[r²SCAN] heavily silicon-doped ZnO (P63mc, 6.25% of the zinc replaced, 2.6×10²¹ dopant atoms/cm³), periodic charge-neutral doping, pristine r2SCAN lattice constants (remark: not checked against measurements): Δ_SOC(E_F − E_C) for the undoped host with rigid bands at the same electron concentration n = 0.001 eV